First-principles data

With DD-r²SCAN, we obtain for a Ta-for-Hf substitution in m-hafnium oxide (net spin 1 μB at charge 0 and 2 μB at charge -1) a (0/-) level relative to the valence band maximum of 5.59 eV and a (0/-) level's depth below the conduction band minimum of 0.99 eV.
With r²SCAN + Boltzmann transport with a constant mean free path, we obtain for ScNi2Ga (Fm-3m) (r2SCAN structure) (remark: this method missed its lab check) an apparent carrier conc. n_Hall at 295 K (from magnitude of avg. RH) of 5.61 ×10²² cm⁻³ and a Hall mobility per nm of mean free path at 295 K of 1.28 cm²/(V s).
Calculations on the reaction [C2H3O2]* + MoOF4 → F* + [C2H3O2]MoOF3* at a full inhibitor layer of acetic acid (bound by AcOH → C2H3O2* + ½ H2; 5.6 per nm²) on TiN(100) (clean surface) (1.78 nm² cell, gas at 10 Pa) with transition-state theory on r²SCAN+rVV10 (remark: not checked against measurements; each molecule is taken to wait as the bound ion; with estimated vibrations) yield a log10 of the reverse rate constant in s⁻¹ at 400 °C of 7.7.
With RPBE//rev-vdW-DF2, we obtain for ZrP2 (Pnma) (remark: not checked against measurements) a harmonic Gibbs free energy of formation at 200 °C from solid Zr and black phosphorus of -0.961 eV/atom, a harmonic Gibbs free energy of formation at 300 °C from solid Zr and black phosphorus of -0.956 eV/atom and a harmonic Gibbs free energy of formation at 400 °C from solid Zr and black phosphorus of -0.951 eV/atom.
Calculations on the initial uptake of bis(tert-butylimido)bis(dimethylamido)molybdenum after the inhibitor (dimethylamino)trimethylsilane (100 Pa; a full layer wherever it stays) on bare W(110) surface versus an amorphous Si₃N₄ surface with 4.3 NH₂ per nm² and 4.3 NH per nm² (precursor at 10 Pa) with transition-state theory on r²SCAN+rVV10 (no better than guessing on published processes) (remark: this method missed its lab check on sticking probabilities; first steps on ideal surfaces, not a film's selectivity; one patch of a glass that a learned potential made; the slab has a lower form; this approach missed its lab check on selectivity; uptake on W(110) may be too low) yield a log10 of the uptake selectivity for W(110) over Si₃N₄ (ratio of rates) at 150 °C of -23.3 and a log10 of the uptake selectivity for W(110) over Si₃N₄ (ratio of rates) at 250 °C of -19.2.
Calculations on the gas-phase dissociation AlCl(OiPr)⁺ (rearranged) → Al(OiPr) + Cl⁺ with ωB97M-V//ωB97X-D3(BJ) (remark: not checked against measurements) yield a reaction energy for dissociation at 0 K of 8.87 eV.
With r²SCAN on r²SCAN+rVV10 geometries, we obtain for an O atom (in C5H3F6O2; bonded to H and C; donating an H bond to O) of reacted hexafluoroacetylacetone (enol) (turned into C5H3F6O2 (with H from the slab, on Si)) on H-terminated Si(111) (one H per top-layer Si atom) (coverage 0.87 per nm²) (remark: other products may be lower) a net Bader charge of the oxygen atom in the ground state of -1.18 e, a net Bader charge of the core-ionized oxygen atom, core-hole charge included of -0.74 e and an adsorbate's uptake of Bader electrons in response to core ionisation (overstates the charge transfer) of 0.11.
Calculations on an In atom (neighbours O at 2.10, 2.12, 2.14, 2.16, 2.20 and 2.48 Å; nearest metal Ga at 2.93 Å; 4.51 Å from the defect) at an O vacancy (charge +1; the missing O was bonded to 1 Ga and 3 Zn; nearest metals Zn at 1.4 Å, Ga at 1.6 Å, Ga at 3.2 Å, Zn at 3.2 Å and Ga at 3.6 Å) in amorphous 1:3:2 indium-gallium-zinc oxide with LAK on r²SCAN geometries (remark: not checked against measurements; a learned potential made the glass; the isotropic part lacks core polarization; this form is never the stable one in HSE06) yield a ¹¹⁵In isotropic hyperfine coupling constant of 16.4 MHz, an A_min(¹¹⁵In) (hyperfine principal value of smallest magnitude) of 15.9 MHz, a second-strongest principal hyperfine coupling to the indium-115 nucleus of 16.0 MHz and a largest-magnitude eigenvalue of the In-115 hyperfine matrix of 17.4 MHz.
Calculations on the prereaction complex for the ligand exchange Ga(CH₃)₃(g) + Zn(C₂H₅)₂(g) → Ga(C₂H₅)(CH₃)₂(g) + Zn(C₂H₅)(CH₃)(g) (singlet) with ωB97M-V//ωB97X-D3(BJ) (remark: not checked against measurements) yield a relative enthalpy at 298 K (vs. separated reactants) of -27.3 kJ/mol.
With PBE0-D3(BJ)//ωB97X-D3(BJ), we obtain for gaseous Ir(CO)2 (name: dicarbonyliridium) (remark: not checked against measurements) an IE_v of 8.45 eV, an EA (adiabatic) of 2.04 eV and a vertical detachment energy (VDE) of the anion of 2.57 eV.
Calculations on CHC adsorbed on Ni(111) (0.85 nm² cell) with rev-vdW-DF2 yield a work function at an adsorbate density of 4.7 nm⁻² of 4.54 eV, an average QTAIM (Bader) charge per adsorbate at 4.7 nm⁻² of -0.68 e, a work function at an adsorbate density of 5.9 nm⁻² of 4.27 eV, an average QTAIM (Bader) charge per adsorbate at 5.9 nm⁻² of -0.62 e, a work function at an adsorbate density of 7.1 nm⁻² of 4.08 eV and an average QTAIM (Bader) charge per adsorbate at 7.1 nm⁻² of -0.60 e.
With HSE06 on r²SCAN+rVV10 geometries, we obtain for polar orthorhombic (Pca21) ZrO₂ with Si on 6.25% of the cation sites (clamped to the polar phase's (111) plane at +1% biaxial strain, in its own lowest orientation, one quasi-random Zr30Si2O64 cell) (remark: not checked against measurements; the polar phase is strongly distorted; the best-oriented polar phase is strongly distorted) an energy above the polar Pca2_1 film of 0.0 meV per formula unit.